{"formula": "sinoite (Si2N2O)", "case": "Cu_{Si}, charge +1, spin 2, about C1 symmetry, nucleus: N with 2 Si at 1.76 Å and 1 Cu at 1.85 Å, 1.85 Å from the atom with the most spin", "xc": "PBEsol on HSE06 geometries", "¹⁴N isotropic hyperfine coupling constant [MHz]": 9.29, "¹⁴N anisotropic hyperfine constant b (A∥ = a + 2b) [MHz]": 4.13, "¹⁴N quadrupole coupling constant e²qQ/h [MHz]": 1.15, "spin density integrated over the atom's Voronoi cell [electrons]": 0.659}
{"formula": "TaF⁻ + H dissociation channel of electron attachment to an isolated TaHF molecule", "xc": "r2SCAN-D4//ωB97X-D3(BJ)", "remark": "not checked against measurements; a ground state's spin is unsure", "E_th (thermochemical, 0 K) [eV]": 2.32}
{"formula": "substrate-free film of 2 cation layers cut parallel to (0001) from a wurtzite-type ZnO crystal (P63mc)", "case": "2×2 surface unit cell, area 36 Å², 2 F⁻ added to the positively charged face and an equal number of H⁺ to the negatively charged face", "xc": "r2SCAN on r2SCAN+rVV10 geometries", "remark": "not checked against measurements; rough, as the bare film leaves this phase", "reaction energy relative to the bare film per pair of charges added to the surfaces, with uptake of HF (negative if favorable) [eV]": -1.132}
{"formula": "Re(0001) with 8.6 F/nm² on the terrace", "case": "etch step *ReO3 + *F → ReO3F(g) (the Re is an adatom, and takes F from the terrace), 1.05 nm^2 surface supercell", "xc": "RPBE//r2SCAN+rVV10", "remark": "not checked against measurements; other bonds change too", "ΔE_r for forming the separated products [eV]": 0.78, "ΔE_rxn (to adsorbed products) [eV]": -0.37, "energy change on desorption of the gaseous product [eV]": 1.15, "E_des (from the most stable adsorbed form found) [eV]": 0.93}